Computed values

Task: estimate the DD-RSH-CAM result for manganese in an interstitial position in ordered Hf<sub>0.5</sub>Zr<sub>0.5</sub>O<sub>2</sub> in P-1 (ordered phase of the alloy) (remark: a lower state may be missing; less sure for a partly filled d or f shell; this method missed its lab check).
Answer: (0/-) thermodynamic transition level above the valence band edge 5.86 eV and (0/-) thermodynamic transition level below the conduction band edge 0.67 eV

Q: What does PBEsol on r2SCAN geometries give for iron diffusion via vacancies in hexagonal Os in P6<sub>3</sub>/mmc (substitutional on the Os site, paired with V_Os) (remark: the same calculation in r2SCAN missed its lab check on differences between solutes)?
A: The activation energy of diffusion with equilibrium vacancies is 6.39 eV and the activation energy of diffusion at a fixed vacancy concentration is 2.91 eV.

Q: What does r2SCAN+rVV10 give for Ca-Ti co-doped wurtzite AlN with 16.7% Ca and 16.7% Ti on the cation sites ((0001) film, -1% biaxial strain, one Al<sub>32</sub>Ca<sub>8</sub>Ti<sub>8</sub>N<sub>48</sub> SQS, lowest-barrier unconstrained switching path found, 48 f.u.) (remark: not checked against measurements)?
A: The switching barrier E<sub>b</sub> is 58.3 meV per formula unit.

Q: What does r2SCAN on r2SCAN+rVV10 geometries give for a vacuum-separated ZrO<sub>2</sub> (100) slab containing 6 cation planes and constructed from the non-centrosymmetric orthorhombic structure (space group Pca2_1) (bulk P along [001], 2 surface oxygen per face per 26 Å² cell replaced, each by 2 fluorine atoms) (remark: not checked against measurements; the bare film is only metastable)?
A: The energy of the exchange reaction between the bare film and HF, evolving H<sub>2</sub>O, per O replaced by 2 F (negative if exothermic) is -2.204 eV.

Q: What does LAK ΔSCF on r2SCAN geometries give for an In atom (neighbours O at 2.12, 2.13, 2.14 and 2.14 Å; H at 1.87 Å; nearest metal In at 3.13 Å; 1.87 Å from the defect) at interstitial H (charge -1; as H on metal; nearest metals In at 1.9 Å, In at 2.0 Å, Zn at 2.5 Å, Zn at 2.8 Å and In at 3.0 Å) in amorphous oxide of In and Zn in the atomic ratio 2:1 (remark: not checked against measurements; a learned potential made the glass; usually not the lowest form at this charge; without the cell's charged background, about 0.2 eV higher per unit of positive charge)?
A: The ΔE<sub>B</sub>(In 3d) with respect to the pristine-film In average is -0.08 eV.

Q: What does PBEsol on HSE06 geometries give for carbon-site boron complexed with silicon-site boron in 3C-SiC (3C polytype, charge -1, spin 1/2, about C3v symmetry, nucleus: C with 4 Si at 1.88 to 1.92 Å, 3.15 Å from the atom with the most spin, mean of 3 alike)?
A: The isotropic ¹³C hyperfine coupling constant is 9.86 MHz, the ¹³C anisotropic hyperfine parameter b (A∥ = a + 2b) is 3.32 MHz and the integrated spin magnetization in the atom's Voronoi volume is 0.031 electrons.

Task: estimate the ωB97M-V//ωB97X-D3(BJ) result for the gas-phase reaction HfCp2Cl2 + Si(NH2)4 → Hf(NH2)Cp2Cl + SiCl(NH2)3 (second reactant: a molecular model of an amino group; surface modeled: silicon nitride) (remark: not checked against measurements; part of the path wasn't followed, so the barrier may be higher).
Answer: activation enthalpy at 298 K relative to the separated reactants on the singlet surface 79.5 kJ/mol

Task: estimate the rev-vdW-DF2 result for Al(CH<sub>3</sub>CH(CH<sub>2</sub>)CH<sub>3</sub>)2(acac)(ads) on RuAl(110) (Al/Ru termination) (acac: acetylacetonate).
Answer: longest carbon-hydrogen bond length in the adsorbate 1.20 angstrom, longest aluminum-oxygen bond length in the adsorbate 1.86 angstrom and C-O bond length of the adsorbed species 1.44 angstrom